First-principles data

rev-vdW-DF2//r2SCAN+rVV10 predicts that the reaction O-H* + SiMe2(C2H4CF3)(NMe2) → O-SiMe2(C2H4CF3)* + HNMe2 (SiMe2(C2H4CF3)(NMe2) = (dimethylamino)dimethyl(3,3,3-trifluoropropyl)silane) on amorphous HfO2 film surface with an areal OH density of 6.7/nm² (simulation cell cross-section 1.19 nm²) (remark: not checked against measurements; one patch of a glass that a learned potential made) has a ΔEr for non-interacting reactants going to non-interacting products of -1.15 eV. rev-vdW-DF2//r2SCAN+rVV10 gives tris(methylcyclopentadienyl)yttrium adsorbed on a full inhibitor layer of (dimethylamino)trimethylsilane (bound by SiMe3(NMe2) + H* → SiC3H9* + C2H7N; 2.8 per nm²), less one molecule per cell, on amorphous SiO2 film surface with an areal OH density of 4.1/nm² (simulation cell cross-section 1.45 nm²) (remark: not checked against measurements; one patch of a glass that a learned potential made; the slab has a lower form) an E_ads of the molecule (negative = bound) of -0.86 eV.